At the transition-state theory on r2SCAN+rVV10 level, the reaction HfCl4 → HfCl3* + Cl* at a full inhibitor layer of 1-hexyne (bound by BuCCH + OH* → C6H9* + H2O; 5.0 per nm²), less one molecule per cell, on amorphous HfO₂ surface bearing 6.7 OH groups per nm² (10 Pa gas pressure, 1.19 nm² cell) (remark: not checked against measurements; from a constrained structure, not a true saddle; one patch of a glass that a learned potential made; the top may be a constrained point on the way into the layer; with estimated vibrations) shows a log10(A / s⁻¹) for the reaction from the adsorbed state at 250 °C of 12.1 and a log10 k_fwd (k_fwd in s⁻¹, adsorbed reactant) at 250 °C of 8.2.
According to transition-state theory on rev-vdW-DF2//r2SCAN+rVV10, the reaction Co(CO)3(NO) → O* + C3CoNO3* at a full inhibitor layer of butanethiol (bound by BuSH → C4H9S* + ½ H2; 5.6 per nm²) on pristine (100) surface of TiN (10 Pa gas pressure, 1.78 nm² cell) (remark: not checked against measurements; a higher saddle may lie on the way; an unconfirmed saddle; the inhibitors move aside, over an unknown barrier; the reference layer relaxed to a lower form; with estimated vibrations) has a log10 of the rate constant of the reverse reaction in s⁻¹ at 250 °C of -0.4 and a log10 of the reactive uptake coefficient at 250 °C of -32.5.